First-principles data

Crystal & Symmetry & Case & Functional & Remark & Result \\
\hline
Pb2SnS2Te & I4mm & - & DFT (PBE) & - & E$_f$ -0.42 eV per atom \\
Sr$_2$N & R$\bar{3}$m & - & DFT-LDA & doubtful: it includes the strain energy of another functional's geometry & E$_f$ -0.80 eV per atom \\
PtPdSi$_2$ & P2$_1$/m & -2% biaxial strain parallel to (001) & DFT (PBEsol) & - & unit-cell edge length a 5.434 angstrom; unit cell dimension b 3.479 angstrom; unit-cell edge length c 6.107 angstrom; mass density 10.29 g/cc; ⟨d$_{NN}$⟩ 2.413 angstrom; minimum first-shell coordination distance d$_{min}$ of Si 2.405 angstrom \\
ScZnAlO$_4$ & R3m & +1.5% biaxial strain parallel to (0001) & DFT-LDA & - & theoretical band-gap energy 3.32 eV \\
Cs$_2$TaNbS$_6$ & Fm$\bar{3}$m & - & DFT (PBE) & - & E$_f$ -0.97 eV per atom \\
stumpflite (PtSb) & - & - & DFT (PBE) & - & bulk modulus B$_0$ 124 GPa \\
BaPd2Sb2 & P4/mmm & - & DFT (PBEsol) & - & wavenumber of the lowest-lying optical phonon at the Brillouin zone centre (negative if imaginary) 49.44 cm⁻¹ \\
AuCu3-type ScIn$_3$ & - & -0.5% biaxial strain parallel to (111) & DFT (PBEsol) & - & strain energy 0.459 meV atom⁻¹; mean biaxial stress (tension positive) -0.604 GPa \\
SrSc$_2$TiO$_6$ & R32 & - & DFT (PBEsol) & - & electron effective mass 1.07 m0 \\
TiGe2O6 & C2 & +1.5% uniaxial strain along [001] & PET-MAD-S 1.6 (machine-learned potential) & - & strain energy 0.620 meV atom⁻¹; longitudinal stress in uniaxial tension (+) or compression (−) 0.844 GPa \\
LaAl$_3$O$_6$ & R3 & using the InAl$_3$O$_6$ cell parameters & DFT (PBE) & - & bulk modulus B$_0$ 232 GPa \\
Mg$_2$CdZn$_2$S$_5$ & Imm2 & - & DFT (PBEsol) & - & wavenumber of the lowest-lying optical phonon at the Brillouin zone centre (negative if imaginary) 48.91 cm⁻¹; mean high-frequency relative permittivity 5.259; mean long-wavelength refractive index 2.293 \\
TiTa5C6 & P-3m1 & - & PET-OMAD-S (machine-learned potential) & - & cell volume per atom 10.8 Å3/atom \\
hexagonal PtPb & - & +1% biaxial strain parallel to (10$\bar{1}$0) & DFT (PBE) & - & theoretical band-gap energy 0.00 eV \\
Li$_2$TaNbS$_6$ & R3 & - & HSE06@PBE & - & theoretical smallest valence-to-conduction band gap at the same k-point 1.826 eV \\
Li$_2$PtC$_2$ & P$\bar{3}$m1 & +1% uniaxial deformation along [11$\bar{2}$0], cell otherwise fixed & LAK & - & strain energy 0.169 meV atom⁻¹; longitudinal stress in uniaxial tension (+) or compression (−) 0.562 GPa \\